mTASK predicts that monoclinic AsFCl2 (space group Cm) has a hole mass (harmonic mean over directions) of 1.581 m_e.

vdW-DF3-opt1 predicts that trigonal K2SrPbSn2O7 (space group P3) (remark: doubtful) has a hole mass (harmonic mean over directions) of 5.460 m_e.

SCAN+rVV10 gives fcc argon (ε_biax = +0.8% in the (111) plane) (remark: doubtful) a hole mass (harmonic mean over directions) of 2.382 m_e.

MS-B86bl gives C5H12O4 (space group I-4) (at 2 GPa) a hole mass (harmonic mean over directions) of 2.811 m_e.

TASK predicts that monoclinic H3PSe4 (space group Cm) has a hole mass (harmonic mean over directions) of 1.351 m_e.

rev-vdW-DF2 predicts that SnPt3S8 (space group C2/m) has a hole mass (harmonic mean over directions) of 0.745 m_e.

DFT (LDA) gives C8H5ClN4 (space group P-1) (at 1.5 GPa) a hole mass (harmonic mean over directions) of 2.094 m_e.

r2SCAN+D3(BJ) gives rhombohedral CaAgTeBr (space group R-3m) (in the CaAgTeI lattice) a hole mass (harmonic mean over directions) of 0.602 m_e.

rev-vdW-DF2 gives tetragonal carbon diselenide (space group P4_2/mnm) (remark: doubtful) a hole mass (harmonic mean over directions) of 1.551 m_e.

DFT-PBEsol predicts that 15R-zinc sulfide (shear strain of +1.5% between the [1-100] and [11-20] directions) has a hole mass (harmonic mean over directions) of 0.451 m_e, an energy relative to the unstrained cell of 0.459 meV/atom and a shear stress of 0.503 GPa. Experiment gives unstrained ZnS (phase not stated) a hole mass of 0.58 m_e.

DFT-r2SCAN gives CaHgPH (space group P63mc) a hole mass (harmonic mean over directions) of 0.423 m_e.

DFT-PBEsol gives monoclinic Cs4RhO4 (space group C2/m) (remark: doubtful) a hole mass (harmonic mean over directions) of 2.388 m_e.

HSE06+D3(BJ) predicts that monoclinic C10H10Br6IN2P (space group C2/m) (remark: doubtful) has a hole mass (harmonic mean over directions) of 1.277 m_e.

DFT-r2SCAN gives monoclinic ordered Al1.5Ga0.5Se3 (space group Cm) ((001) plane strained biaxially by +3%, remaining dimensions unchanged) a hole mass (harmonic mean over directions) of 0.671 m_e, an energy relative to the unstrained cell of 10.46 meV/atom and a mean in-plane stress, positive in tension of 1.957 GPa.

DFT-r2SCAN predicts that rhombohedral Ti5Pt4NiGe5 (space group R3m) (P = 1.5 GPa) has a hole mass (harmonic mean over directions) of 0.740 m_e.

DFT-PBEsol gives orthorhombic gallium vanadate (space group Pnc2) (remark: doubtful) a hole mass (harmonic mean over directions) of 2.489 m_e.

DFT-PBEsol predicts that monoclinic Ba2Sr4N3H3 (space group C2/m) (ε_biax = +1.5% in the (010) plane) (remark: doubtful) has a hole mass (harmonic mean over directions) of 1.640 m_e.

HSE06+D3(BJ) predicts that triclinic C30H36Br2N2O4 (space group P-1) (P = 0.5 GPa) (remark: doubtful) has a hole mass (harmonic mean over directions) of 2.466 m_e.

DFT-r2SCAN predicts that orthorhombic BaPb2Te2Se (space group Immm) (in the SrPb2Te2Se lattice) (remark: doubtful) has a hole mass (harmonic mean over directions) of 0.224 m_e.

rVV10 predicts that C18H12N4 (space group P-1) (at 1 GPa) (remark: doubtful) has a hole mass (harmonic mean over directions) of 0.611 m_e.

DFT-PBEsol predicts that Rb2CdTiO4 (space group I-4) (remark: doubtful) has a hole mass (harmonic mean over directions) of 3.447 m_e.

optB88-vdW predicts that hexagonal W2MoSe6 (space group P-6m2) (P = 1 GPa) has a hole mass (harmonic mean over directions) of 0.908 m_e.

DFT-PBEsol predicts that tetragonal Na2AlBO4 (space group I-4) (remark: doubtful) has a hole mass (harmonic mean over directions) of 2.485 m_e.

WC predicts that rhombohedral KGaC2O6 (space group R-3) (remark: doubtful) has a hole mass (harmonic mean over directions) of 4.477 m_e.